Simulation summary

Task: estimate the r2SCAN on HSE06 geometries result for a B vacancy (VB) in B1 N1 [F-43m] (charge -1, spin 1, about Cs symmetry, nucleus: B with 4 N at 1.49 to 1.58 Å, 3.06 Å from the atom with the most spin).
Answer: quadrupole coupling eQVzz/h of ¹¹B -0.94 MHz and net spin on the atom (in its Voronoi cell) -0.006 electrons